First-principles data

With HSE06, we obtain for the Y(La)-Al(La) associate in hexagonal La2O3 (charge -1, spin 1/2, about Cs symmetry, nucleus: La with 7 O at 2.37 to 2.82 Å, 5.21 Å from the atom with the most spin) (remark: the isotropic part lacks core polarization) an isotropic hyperfine constant a_iso of ¹³⁹La of -9.33 MHz and a lanthanum-139 axial hyperfine parameter b (with A∥ = a + 2b) of 3.71 MHz.